DFT results

NdRhSi (space group P4/nmm) by r2SCAN (remark: 4f levels left out) → computed VBM–CBM gap 0.00 eV
barium manganite (space group P4mm, #99) by r2SCAN+U → density 6.37 g/cc, formation energy with respect to competing phases 134 meV/atom, total DOS at the Fermi energy 0.05 per eV per atom; vs lab value: BaMnO3 (β, hexagonal, P63/mmc): density = 6.11 g/cm³ (X-ray density)
CH3I system under study by Quantum ESPRESSO (B86bPBE-XDM) → E_lattice 45.6 kJ mol⁻¹, molar volume 45.2 cm³/mol, density 3.14 g/cc
GdOSe (space group I4/mmm) by r2SCAN → formation energy with respect to competing phases 44 meV/atom
(001) surface of silicon after addition of 2 Br and 1 H and removal of 2 Si (geometry 944186) by our DFT code (PBEsol) → energy referenced to the starting point -2.77 eV
InTeO3Cl (space group P2_1/c, #14) by HSE06+D3 → formation energy per atom -1.32 eV per atom
TlLaO2 (space group P-3m1) by r2SCAN → V/N 19.7 Å³/atom
PtK2S2 (space group Immm, #71) by r2SCAN+rVV10 → formation energy per atom -1.13 eV per atom
MgTe, doped with 10^17.65 cm⁻³ Li, grown at 425 °C with anion share 1 by our DFT code (r2SCAN) (remark: in holes, at the solubility limit) → log₁₀(doping limit/cm⁻³) 15.25
GaAs–GaP alloy (40% GaP) doped with Be to 10^17.9 cm⁻³ and grown at 1000 °C, anion share 0.5 and a hydrogen partial pressure of 10^0 bar by VASP (PBEsol with hybrid band edges) (remark: in holes, at the solubility limit) → log₁₀(doping limit/cm⁻³) 19.87
Sn3SrS4 (space group Cmc2_1, #36) by r2SCAN → density 4.60 g/cc, formation energy with respect to competing phases 11 meV/atom, atomization energy per atom 3.90 eV per atom
CeB2 (space group P6/mmm, #191) by PBE → density 7.26 g/cc, formation energy with respect to competing phases 31 meV/atom, atomization energy per atom 6.12 eV per atom, total DOS at the Fermi energy 0.72 per eV per atom
Ge9As (space group R3m, #160) by r2SCAN+rVV10 → total magnetic moment per atom 0.00 μB per atom
Sc2La3Ge3 (space group P4/mmm, #123) by r2SCAN (remark: the magnetic order is undecided) → total magnetic moment per atom 0.10 μB per atom
La2N (space group R-3m, #166) by r2SCAN → total magnetic moment per atom 0.26 μB per atom
GaSb, doped with 10^18.85 cm⁻³ Be, grown at 550 °C with anion share 0.5 by our DFT code (r2SCAN) → log10 p (cm^-3) 18.88, supersaturation (μ − μ_sat) -0.500 eV
ZrGa2ZnN4 (space group R3m, #160) by HSE06 → V/N 11.8 Å³/atom
Ag7Pt2 (space group P-3m1, #164), (0001) surface plane by PET-MAD, on a structure that it relaxed and DFT didn't → MLIP adsorption energy E_ads of O at the MLIP-relaxed geometry 2.02 eV, OOH adsorption energy from relaxation with a machine-learned potential 3.82 eV, ΔE_O* − ΔE_OOH* (ML potential, structure optimized with the same potential) -1.80 eV
UThSi (space group P2_1/m, #11) by r2SCAN → density 11.22 g/cc, atomization energy per atom 5.79 eV per atom, total DOS at the Fermi energy 0.952 per eV per atom
K3BrCl2 (space group I4/mmm, #139) by DD-r2SCANH with spin-orbit coupling → computed VBM–CBM gap 8.07 eV
B2 BeRh, (310) surface plane by r2SCAN → work function 4.45 eV
AgIr3Ba2 (space group R-3m, #166) by r2SCAN → V/N 21.3 Å³/atom
GaScTeO6 (space group P312, #149) by r2SCAN → formation energy per atom -2.16 eV per atom
GaAs with Zn impurities at 10^19.3 cm⁻³, grown at 550 °C under conditions corresponding to 0.3 on a scale from anion-poor (0) to anion-rich (1) by VASP (PBEsol with hybrid band edges) → log10 p (cm^-3) 19.28, acceptor depth 0.0223 eV, base-10 logarithm of the compensating charge per cubic centimeter 17.54, supersaturation (μ − μ_sat) 0.122 eV